First-principles data

According to DFT-PBEsol, a Zr3Cr2N5(100) slab (C2/m, monoclinic) (t_film = 4.4 Å) has an average DOS within approximately ±0.2 eV of the Fermi level of 0.444 states/eV per atom, an electron spin polarization in an energy window around EF of -39.47 % and a maximum local spin moment of 1.127 μB. According to HISS, the (100) surface of YCuBC (P4/nmm) (3.5 Å film) (remark: doubtful) has an average DOS within approximately ±0.2 eV of the Fermi level of 0.267 states/eV per atom. At the HSEsol level, VPdS2 (P-6m2, hexagonal) shows an average DOS within approximately ±0.2 eV of the Fermi level of 0.343 states/eV per atom and a mean magnitude of the group velocity on the Fermi surface of 4.458 10⁵ m/s. According to hybrid DFT (HSE06), an ordered Mg2PtIn0.5Al0.5(11-20) slab (P-6m2, hexagonal) (t_film = 9.0 Å) has an average DOS within approximately ±0.2 eV of the Fermi level of 0.355 states/eV per atom. According to vdW-DF3-opt2, an ordered Hf0.5Zr0.5As0.5P0.5(11-20) slab (P-3m1, trigonal) (t_film = 9.2 Å) has an average DOS within approximately ±0.2 eV of the Fermi level of 0.486 states/eV per atom. According to mBEEF, the (010) surface of RuRhPtAl3 (Amm2) (8.3 Å film) has an average DOS within approximately ±0.2 eV of the Fermi level of 0.383 states/eV per atom. According to BEEF-vdW, CaMg5Ga2 (Immm, orthorhombic) has an average DOS within approximately ±0.2 eV of the Fermi level of 0.383 states/eV per atom. According to DFT (r2SCAN), an AgMnSe2(10-10) slab (P-3m1, trigonal) (t_film = 9.8 Å) has an average DOS within approximately ±0.2 eV of the Fermi level of 0.285 states/eV per atom, an electron spin polarization in an energy window around EF of 99.42 % and a maximum local spin moment of 4.324 μB.